Simulation summary

NaTlO2 [I41/amd], (101) face, 8.5 Å film | DFT (LDA) | conduction band minimum below the vacuum level 4.00 eV
Cs2ThI6 [Fm-3m], (111) face, 6.9 Å film | DFT-PBEsol | conduction band minimum below the vacuum level 2.66 eV